DFT results

Calculations on an O atom (bonded to 3 In and 1 Zn; 3.23 Å from the defect) at an O vacancy holding two H (charge +2; as one H on metal and a hydroxyl; the missing O was bonded to 4 In; nearest metals In at 2.1 Å, In at 2.3 Å, In at 2.3 Å, In at 2.7 Å and Zn at 3.7 Å) in amorphous ternary oxide containing indium and zinc in a mole ratio of 2 to 1 with LAK on r2SCAN geometries (remark: such values missed their lab check; a learned potential made the glass) yield a nuclear quadrupole coupling constant C_Q of ¹⁷O of 2.70 MHz.
Calculations on an O atom (bonded to 3 In and 1 Zn; 2.56 Å from the defect) at an O vacancy with one H 4.1 Å away (charge -1; as H on metal; the missing O was bonded to 3 In and 1 Ga; the metals nearest to the vacant site are In at 1.6 Å, In at 1.7 Å, In at 2.5 Å, In at 3.3 Å and In at 3.4 Å) in a-In–Ga–Zn–O with cation ratio In:Ga:Zn = 4:1:1 with LAK on r2SCAN geometries (remark: such values missed their lab check; a learned potential made the glass; it may ionize in a larger cell; metals trap two of the electrons, and in HSE06 such forms are almost never as stable as charge +1) yield a nuclear quadrupole coupling constant C_Q of ¹⁷O of -4.04 MHz.